Simulation summary

At the r2SCAN+rVV10 level, NbKS₂ (P2₁/m) shows a ΔEf of -1.37 eV/atom. At the r2SCAN level, Sc₂SCl₂ (P3̄m1) shows a ΔEf of -2.22 eV/atom. According to r2SCAN, ScHS (P4₂mc) has a ΔEf of -1.56 eV/atom. According to r2SCAN, Cu₃Pd₂ (C2/m) has a ΔEf of -0.10 eV/atom. At the rev-vdW-DF2 level, ammonium silicofluoride ((NH₄)₂SiF₆) (I4/m) shows a ΔEf of -1.65 eV/atom. As measured, (NH4)2SiF6 (Fm-3m) has a formation enthalpy of -629.7 kcal/mol, or -1.606 eV/atom (298 K). According to HSE06+D3, BeAg₂SiTe₄ (I4̄2m) has a ΔEf of -0.11 eV/atom. According to HSE06, Nb₂LaSrO₃N₃ (Pmc2₁) has a ΔEf of -2.18 eV/atom. At the optB86b-vdW level, half-Heusler RhHfSb shows a ΔEf of -0.91 eV/atom. At the HSE06 level, InLiGeO₄ (P4₁22) shows a ΔEf of -1.79 eV/atom. At the r2SCAN level, MgCaSi₄ (Immm) shows a ΔEf of -0.10 eV/atom. According to r2SCAN+rVV10, AuRa₂As (Fm3̄m) has a ΔEf of -1.02 eV/atom. At the HSE06+D3 level, SrGeAs₂ (I4̄2d) shows a ΔEf of -0.64 eV/atom. According to r2SCAN, trizirconium tetranitride (Zr₃N₄) (Pnma) has a ΔEf of -1.81 eV/atom. At the r2SCAN level, TcZr₈ (C2/m) shows a ΔEf of -0.09 eV/atom. At the HSE06 level, OsRuRe₆ (P6̄m2) shows a ΔEf of -0.08 eV/atom. At the r2SCAN level, AcTiO3 (I4/mcm) shows a ΔEf of -3.51 eV/atom. According to HSE06, TaSiO₄ (C2/m) has a ΔEf of -2.69 eV/atom. At the r2SCAN+rVV10 level, In₂SrSe₂S₂ (F222) shows a ΔEf of -1.19 eV/atom. At the r2SCAN level, PbScLi (F4̄3m) shows a ΔEf of -0.39 eV/atom. At the HSE06 level, Zn₂GeSiP₄ (I4̄) shows a ΔEf of -0.34 eV/atom. At the r2SCAN level, In₂Ca₅P₆ (Pbam) shows a ΔEf of -1.09 eV/atom. According to r2SCAN, BeSiS₃ (P4₂/mnm) has a ΔEf of -0.91 eV/atom. At the r2SCAN level, Ge₂Mo₂N₅ (P6₃/mmc) shows a ΔEf of -0.34 eV/atom. According to r2SCAN, Al₂Zn₂Ag₇Ni₅Ge₂ (P4/mmm) has a ΔEf of -0.19 eV/atom.